r2SCAN gives the Nb_Hf–Si_Hf center in monoclinic hafnia (q = +1) (remark: such values missed their lab check) an initial-state O 1s core-level binding energy shift relative to the pristine crystal for an atom 1.5 Å from the defect center of 0.10 eV, an initial-state O 1s core-level binding energy shift relative to the pristine crystal for an atom 1.6 Å from the defect center of -0.20 eV, an initial-state O 1s core-level binding energy shift relative to the pristine crystal for an atom 2.0 Å from the defect center of 0.73 eV, an initial-state O 1s ΔBE referenced to the defect-free host (1 atom, distance to defect center 2.4 Å, algebraic minimum over 2 nonequivalent sites at that distance) of 0.45 eV, an initial-state ΔEB(O 1s) w.r.t. perfect crystal (one atom at r = 2.4 Å from defect center, higher-valued of 2 site types at this r) of 0.83 eV and an initial-state O 1s core-level binding energy shift relative to the pristine crystal for an atom 2.7 Å from the defect center of 0.31 eV. r2SCAN with a full core hole predicts that an O atom (neighbours Ga at 1.91 Å (which has 4 O), Zn at 1.92 Å (4 O), Zn at 1.97 Å (3 O), Zn at 2.06 Å (3 O); 2.77 Å from the defect) at an O vacancy (charge 0; the missing O was bonded to 4 Zn; nearest metals Zn at 1.6 Å, Zn at 1.7 Å, Zn at 1.7 Å, Zn at 1.9 Å and Zn at 3.7 Å) in Ga-Zn-O in the amorphous phase (Ga:Zn at. ratio 1:5) (remark: such values missed their lab check; a learned potential made the glass) has a defect-induced shift of the same atom's O K-edge onset of -0.61 eV and an O K-edge XANES centroid shift (same atom, with defect minus without) of -0.02 eV. r2SCAN+rVV10 predicts that layered hexagonal (held flat) GaN with Be on 25% of the cation sites and Ge on 25% of the cation sites (stress-free, one quasi-random Ga24Be12Ge12N48 cell) has an average Bader charge of Ga of 1.69 e, an average Bader charge of Be of 1.74 e, an average Bader charge of Ge of 2.08 e and an average Bader charge of N of -1.80 e. r2SCAN+rVV10//rev-vdW-DF2 gives the AlHCl–Cl bond-breaking step AlHCl₂* → AlHCl* + Cl* on Al-terminated D023-ZrAl₃(110) (remark: this method puts whole depositions too far uphill) a ΔrE for separately adsorbed species of 0.17 eV.